Calculated properties

r2SCAN predicts that M'-LuTaO$_{4}$ (+1% biaxial strain in the (100) plane) has a calculated electronic band gap of 4.58 eV.
DSH predicts that AsCl$_{3}$ (space group #148) (at 6 GPa) has a calculated electronic band gap of 4.95 eV.
PBEsol gives Fe$_{5}$CoRh$_{2}$ (space group #139) a magnetic moment per atom of 2.23 μ_B/atom.
PBEsol gives Ba$_{2}$Na$_{4}$Sn$_{2}$SeS$_{5}$Te$_{2}$ (space group #8) a directionally averaged hole effective mass (harmonic mean) of 1.254 m_0.
HSE06 predicts that Ti$_{3}$GeO (space group #221) (on the lattice of Ti3PbO) (remark: doubtful) has a shear modulus (VRH average) of 73.73 GPa, a VRH-averaged elastic modulus E of 123.9 GPa, a single-crystal elastic constant C11 of 148.8 GPa, a single-crystal elastic constant C12 of -27.43 GPa, a single-crystal elastic constant C44 of 65.43 GPa and a Hill-averaged Poisson ratio of -0.160.
PBEsol+SOC gives BaCuTeO$_{6}$ (space group #149) a calculated electronic band gap of 0.00 eV.
r2SCAN predicts that W$_{2}$Fe$_{3}$Sb (space group #194) (remark: doubtful) has a V/N of 14.2 Å³ per atom.
HSE06 gives TiRuIr$_{2}$ (space group #123) (remark: doubtful: it includes the strain energy of another functional's geometry) a formation energy from the elements of -0.67 eV/atom.
PBEsol+DMFT predicts that TaRuCoGa (space group #216) (+2% biaxial strain in the (111) plane, other dimensions held) has a max. long-lived d moment (PM state) of 0.614 μB, a largest equal-time local magnetic moment of any d shell of 1.509 μB and a quasiparticle mass enhancement of 1.847.
PBEsol predicts that MgPb2ZnS4 (space group I-4) (at 1 GPa) (remark: doubtful) has a conduction-band effective mass of 0.47 m_0.
TM gives KZrCl3 (space group P63/mmc) a V/N of 25.5 Å³ per atom.
vdW-DF-C09 predicts that ordered Cd$_{0.5}$Zn$_{0.5}$Te (space group #31) (remark: doubtful: it includes the strain energy of another functional's geometry) has an E − E(I-42d ordering) of 4.440 meV per atom.